Calculated properties

Y2MgPt3Ga4 in No. 115 / DFT (r2SCAN) / intensity reflection coefficient at 450 nm: 44 % / intensity reflection coefficient at 550 nm: 52 % / intensity reflection coefficient at 633 nm: 62 % / intensity reflection coefficient at 650 nm: 65 %
Ca2Y2Zn3 in No. 166 / DFT (r2SCAN) / intensity reflection coefficient at 450 nm: 44 % / intensity reflection coefficient at 550 nm: 42 % / intensity reflection coefficient at 633 nm: 47 % / intensity reflection coefficient at 650 nm: 49 %
SrLa4As5 in No. 71 / r2SCAN+rVV10 / intensity reflection coefficient at 450 nm: 26 % / intensity reflection coefficient at 550 nm: 28 % / intensity reflection coefficient at 633 nm: 27 % / intensity reflection coefficient at 650 nm: 28 %
Y3Mg2Pt3 in No. 193 / DFT (r2SCAN) / intensity reflection coefficient at 450 nm: 37 % / intensity reflection coefficient at 550 nm: 59 % / intensity reflection coefficient at 633 nm: 60 % / intensity reflection coefficient at 650 nm: 61 %
MnPdZn2 in No. 225 / DFT (r2SCAN) / intensity reflection coefficient at 450 nm: 31 % / intensity reflection coefficient at 550 nm: 52 % / intensity reflection coefficient at 633 nm: 67 % / intensity reflection coefficient at 650 nm: 67 %
FrPbSb in No. 12 / r2SCAN+rVV10 / intensity reflection coefficient at 450 nm: 39 % / intensity reflection coefficient at 550 nm: 37 % / intensity reflection coefficient at 633 nm: 35 % / intensity reflection coefficient at 650 nm: 35 %
Ca2GaSnN in P21/m / DFT (r2SCAN) / intensity reflection coefficient at 450 nm: 41 % / intensity reflection coefficient at 550 nm: 39 % / intensity reflection coefficient at 633 nm: 38 % / intensity reflection coefficient at 650 nm: 37 %
Zr5Al2Sb in No. 140 / DFT (r2SCAN) / intensity reflection coefficient at 450 nm: 44 % / intensity reflection coefficient at 550 nm: 46 % / intensity reflection coefficient at 633 nm: 47 % / intensity reflection coefficient at 650 nm: 47 %
BaAuSe3 in No. 11 / r2SCAN+rVV10 / intensity reflection coefficient at 450 nm: 25 % / intensity reflection coefficient at 550 nm: 25 % / intensity reflection coefficient at 633 nm: 35 % / intensity reflection coefficient at 650 nm: 37 %
SrCuAlSi2 in I-4m2 / DFT (r2SCAN) / intensity reflection coefficient at 450 nm: 54 % / intensity reflection coefficient at 550 nm: 48 % / intensity reflection coefficient at 633 nm: 44 % / intensity reflection coefficient at 650 nm: 44 %
LaPd2ZnAl in No. 119 / DFT (r2SCAN) / intensity reflection coefficient at 450 nm: 46 % / intensity reflection coefficient at 550 nm: 58 % / intensity reflection coefficient at 633 nm: 68 % / intensity reflection coefficient at 650 nm: 70 %
CuAgAuGa in No. 216 / DFT (r2SCAN) / intensity reflection coefficient at 450 nm: 47 % / intensity reflection coefficient at 550 nm: 31 % / intensity reflection coefficient at 633 nm: 89 % / intensity reflection coefficient at 650 nm: 90 %